Simulation summary

Within DFT-r2SCAN, an In atom (bonded to 6 O; 3.88 Å from the defect) at interstitial H (charge +1; as a hydroxyl; nearest metals Ga at 2.5 Å, In at 2.7 Å, In at 2.8 Å, Ga at 3.1 Å and In at 3.1 Å) in InGaZnO$_{4}$ (amorphous) (remark: such values missed their lab check, which had only other elements; a learned potential made the glass; the sign means little, as η is near 1) is found to have a quadrupole coupling C_Q of ¹¹⁵In of 118 MHz and a field-gradient asymmetry η of 0.98.